Formula; Space group; Case; Theory; Remark; Result
Ge2Si5C; Cm; (010) surface, 3.7 Å film; r2SCAN; -; electron affinity 4.59 eV
AlRu3Ta2; P4/mmm; -; MACE-MPA-0 (machine-learned potential); without LO-TO splitting; highest zone-center phonon 341 cm⁻¹